{"compound": "α-quartz silica", "system": "B replacing Si, charge +1, spin 1, about C2 symmetry, nucleus: B with 4 O at 1.41 to 1.47 Å, part of the defect, 1.47 Å from the atom with the most spin", "method": "HSE06", "remark": "a lower, rearranged state exists; HSE06, which gave the structure, may spread the hole too far; in a test radical the isotropic part was over 25% off the all-electron value", "isotropic ¹¹B hyperfine coupling constant [MHz]": -18.1, "A_dip(¹¹B) (A∥ = A_iso + 2A_dip) [MHz]": 1.06}
{"compound": "solute CH5N in liquid H2O", "system": "singlet; ligand, in any protonation state: methylamine", "method": "ωB97M-V/SMD//B3LYP-D4 with no outer waters", "IAO-derived charge q on the most negatively charged ligating atom [e]": -0.73, "IAO charge on the most positive H [e]": 0.294}
{"compound": "Al-doped rutile TiO2 with 2 Al replacing Ti and 1 O vacancy per 8 formula units", "system": "(001) film, biaxial strain ε = -1%, minimum-energy configuration among those sampled, Cm space group", "method": "PBEsol", "remark": "not checked against measurements", "strain energy referenced to the fully relaxed, stress-free cell [meV per formula unit]": 5.7, "average in-plane stress (tensile positive) [GPa]": -3.0}
{"compound": "organosilicate glass (SiCOH) with CH3/Si = 2/3 (Si27C18O45H54 model)", "system": "one H2O molecule", "method": "r2SCAN+rVV10", "remark": "not checked against measurements; the glass is a bond-switching model", "median over 5 cells of the minimum solution energy (relative to the free gas, negative if bound) [eV]": -0.52, "zero-point-corrected solution energy at the lowest-energy site (gas-phase reference, negative when bound, median over 5 cells) [eV]": -0.42}
{"compound": "bare C54-TiSi2(001)", "system": "reaction [C4H9S]* + HfCl4 → Cl* + [C4H9S]HfCl3 at a full inhibitor layer of butanethiol (bound by BuSH → C4H9S* + H*; 5.1 per nm²), 1.57 nm² cell, gas at 10 Pa", "method": "transition-state theory on r2SCAN+rVV10", "remark": "not checked against measurements; a higher saddle may lie on the way; from a constrained structure, not a true saddle; other bonds change too; the slab has a lower form; with estimated vibrations", "log10 of the net turnover frequency in s⁻¹ at 150 °C, neglecting competing reactions": -27.0, "log10 of the net turnover frequency in s⁻¹ at 250 °C, neglecting competing reactions": -22.0, "log10 of the net turnover frequency in s⁻¹ at 350 °C, neglecting competing reactions": -18.5}
{"compound": "the reaction Ru(Me-amd)2* + O* → Ru(CH3NC(CH3)NCH2)(Me-amd)* + OH* on Ru(10-11)", "system": "Me-amd: N,N'-dimethylacetamidinate", "method": "harmonic transition-state theory on rev-vdW-DF2", "remark": "this method missed its lab check on barriers", "200 °C forward rate constant per site at unit coverages, log10(k/s⁻¹)": 1.1, "300 °C forward rate constant per site at unit coverages, log10(k/s⁻¹)": 3.2, "400 °C forward rate constant per site at unit coverages, log10(k/s⁻¹)": 4.6, "common logarithm of the rate constant of the back reaction in s⁻¹ per site, at 300 °C and unit coverages": 4.6}
{"compound": "wurtzite-structure AlN containing 8.33 at.% lithium and 8.33 at.% tantalum relative to total cations", "system": "0 GPa, Al40Li4Ta4N48 quasirandom supercell, single configuration", "method": "LDA", "longitudinal bulk acoustic wave velocity along the c axis, open circuit [km/s]": 8.12}
{"compound": "amorphous Ta2O5 with one added K atom", "system": "midgap Fermi level", "method": "PBEsol on r2SCAN geometries", "remark": "not checked against measurements; a learned potential made the glass", "equilibrium charge state [e]": 1}
{"compound": "[Ni(NO3)(H2O)5]⁺(aq) = [Ni(NO3)(OH)(H2O)4](aq) + H⁺(aq)", "system": "ligand, in any protonation state: nitrate", "method": "ωB97M-V/C-PCM//B3LYP-D4 with no outer waters and a literature proton hydration energy", "remark": "the same calculation in ωB97M-V/SMD missed its lab check", "acidity constant pK_a at 25 °C": 10.9}
{"compound": "aqueous-phase hydrolytic Si–F bond scission facilitated by H3PO4 in the Si(SiH3)3–F cluster representing a halogen-etched Si surface", "system": "3 additional explicit water molecules, 1 M etchant, direct pathway without adduct formation", "method": "ωB97M-V/C-PCM//B3LYP-D4", "remark": "this method missed its lab check", "Gibbs energy of activation at 25 °C taken as the largest increase from the reactants or any preceding minimum [kJ mol⁻¹]": 83.2, "base-10 logarithm of the per-bond Eyring rate in s⁻¹ at 25 °C and an etchant concentration of 1 mol L⁻¹": -1.8}
{"compound": "2H-WS2", "space_group": "P63/mmc", "system": "interstitial H next to interstitial H, 2H polytype, at the measured lattice, charge 0, C2h symmetry, local vibrational mode: the 3rd highest of 5, mainly a rattling of the whole H2 molecule", "method": "RPBE", "harmonic vibrational wavenumber [cm-1]": 661}
{"compound": "TiO2 (anatase) (101) surface, clean before treatment, with O loss of 7.8 atoms/nm² compensated by 2 F per lost O", "system": "1.16 nm² slab cell", "method": "RPBE//r2SCAN+rVV10", "remark": "a rebuilt layer, which a real surface needn't reach", "vacuum level offset between the modified and unmodified surfaces (modified minus unmodified), referenced to the bulk-like region of the slab [eV]": 1.77}
{"compound": "B1 Lu1 Pt2", "space_group": "P6222, hexagonal", "system": "at the r2SCAN equilibrium geometry", "method": "HSE06", "(ρ₀λ)_a, constant mean free path [×10⁻¹⁶ Ω m²]": 66.4, "(ρ₀λ)_c, constant mean free path [×10⁻¹⁶ Ω m²]": 57.2, "ρ0λ from the directionally averaged conductivity in the constant-mean-free-path approximation [×10⁻¹⁶ Ω m²]": 63.0}
{"compound": "4H-SiC", "space_group": "P63mc", "system": "vacancy of C next to a vacancy of Si, 4H polytype, charge -1, spin 1/2, on the quasi-cubic site of C and the quasi-cubic site of Si, about Cs symmetry, nucleus: Si with 4 C at 1.82 to 1.90 Å, 1.82 Å from the atom with the most spin, mean of 2 alike", "method": "PBEsol on HSE06 geometries", "remark": "a mean over unlike nuclei or directions; the isotropic part lacks core polarization", "²⁹Si isotropic hyperfine coupling constant [MHz]": 20.7, "anisotropic HF interaction constant b for ²⁹Si (defined by A∥ = a + 2b) [MHz]": 0.28}
{"compound": "bare (-111)-oriented monoclinic HfO2 surface", "system": "ordered monolayer of the phosphonic acid C11H26NO3P (R-PO(OH)2 → RPO3H* + H*, R = 11-aminoundecyl, H* on a surface anion)", "method": "optB88-vdW on rev-vdW-DF2 geometries", "remark": "this kind of calculation missed its lab check; at one density or more, a proton has passed between the heads, so the equation gives their average form; at one density or more, protons moved, so the layer isn't quite the equation's product", "surface density that minimises the energy per molecule, of the two values 2.29 and 4.58 [molecules/nm²]": 2.29}
{"compound": "hydrogen loss from adsorbed HCN (HCN* → CN* + H*) on the Mo/Si-terminated (110) slab of tetragonal MoSi2", "method": "optB88-vdW//rev-vdW-DF2", "remark": "the same calculation in rev-vdW-DF2 missed its lab check; a much lower path may exist", "intrinsic activation energy of the surface step, from the adsorbed reactant [eV]": 1.58, "ETS relative to the gas-phase reactant [eV]": -0.57}
{"compound": "the aqueous equilibrium [Cu(SO4)(H2O)5] ⇌ [Cu(SO4)(OH)(H2O)4]⁻ + H⁺", "system": "ligand, in any protonation state: sulfate", "method": "PBE0-D3(BJ)/SMD//B3LYP-D4 with 12 explicit outer waters", "remark": "the same calculation in ωB97M-V/SMD missed its lab check; the method's mean absolute error on like measurements is 2.2 log units", "acidity constant pK_a at 25 °C": 5.4}
{"compound": "cobalt disilicide", "space_group": "Fm-3m, cubic", "system": "neutral Co monovacancy", "method": "PBEsol on r2SCAN geometries", "remark": "not checked against measurements", "defect formation energy with the Co chemical potential set to bulk Co [eV]": 2.29}
{"compound": "the aqueous cleavage of the Si-O bond of Si(NH2)3-OSiH3 (a cluster model of silicon oxynitride) by HF", "system": "3 further explicit waters, etchant at 1 mol/L, associative path", "method": "B3LYP-D4/C-PCM", "remark": "this method missed its lab check; probably overstates the barrier, as another protonated group would leave first", "ΔG at 25 °C from the lower to the upper of the two points defining the ωB97M-V barrier [kJ mol⁻¹]": 63.7}
{"compound": "Cl_O in amorphous In-Zn oxide (In:Zn = 2:1)", "system": "fourfold oxygen site, In–O bonds of 2.10, 2.18, 2.26 and 2.26 Å before substitution, εF at the CBM, ½Cl2 and ½O2 as references", "method": "HSE06", "remark": "a learned potential made the glass; not checked against measurements; one site in one model", "formation energy at charge +1 [eV]": 0.80}
{"compound": "amorphous InGaZnO4 of low density (4.75 g/cm³)", "system": "O atom (bonded to 3 In and 1 Zn; 3.38 Å from the defect) at an O vacancy holding one H (charge +1; as H on metal; the missing O was bonded to 1 In, 1 Ga and 1 Zn; nearest metals Zn at 1.8 Å, Ga at 2.2 Å, In at 2.2 Å, Ga at 3.2 Å and Zn at 3.7 Å)", "method": "HSE06 on r2SCAN geometries", "remark": "such values missed their lab check; a learned potential made the glass", "NQCC C_Q for ¹⁷O [MHz]": 2.50}
{"compound": "Pca2₁ ZrO2 with Lu on 12.5% and Ta on 12.5% of the cation sites", "system": "mechanically free, single Zr24Lu4Ta4O64 SQS, monodomain, long axis as 1, polarization as 3, sign of P taken from the fluorite reference", "method": "PBEsol", "remark": "not checked against measurements", "second-order elastic constant C11 [GPa]": 345, "second-order elastic constant C22 [GPa]": 366, "second-order elastic constant C33 [GPa]": 351, "second-order elastic constant C23 [GPa]": 122, "second-order elastic constant C13 [GPa]": 105, "second-order elastic constant C12 [GPa]": 137}
{"compound": "amorphous InGaZnO_x (In/Ga/Zn molar ratio 10/1/1)", "system": "O atom (bonded to 3 In; 2.45 Å from the defect) at an O vacancy holding one H (charge -1; as H on metal; the missing O was bonded to 4 In; nearest metals In at 2.2 Å, In at 2.4 Å, In at 2.5 Å, In at 2.6 Å and In at 2.6 Å)", "method": "r2SCAN", "remark": "not checked against measurements; a learned potential made the glass; it may ionize in a larger cell; metals trap two of the electrons, and in HSE06 such forms are almost never as stable as charge +1; without the cell's charged background, about 0.2 eV higher per unit of positive charge; with the core hole its sign may differ", "O 1s binding energy shift in the initial-state approximation, relative to the O mean in the pristine film [eV]": -0.46, "O 1s BE shift (initial state only, same atom, defective minus pristine) [eV]": 0.16}
{"compound": "copper", "space_group": "Fm-3m, cubic", "system": "Co on Cu's site at the coherent twin boundary on (111)", "method": "r2SCAN", "remark": "this method missed its lab check; an electronic state is unsure", "change in fault energy per 1% of sites, estimated for a dilute random solid solution [mJ/m²]": 3.4}